[HSE06 (relaxed in HSE06)] Cl occupying the oxygen site in a-InGaZnO₄, O site originally coordinated by Zn (1.91 Å) and three In (2.16, 2.16 and 2.29 Å) (remark: a learned potential made the glass; not checked against measurements; one site in one model): transition level below conduction band (+1/-1) = -0.85 eV